Computed values

YSbO4 (C2/c) / G0W0 with the Bethe-Salpeter equation (from r2SCAN) (remark: estimated for the indirect exciton, with the direct one at 4.43 eV) / calculated optical band gap (G0W0-BSE) 4.32 eV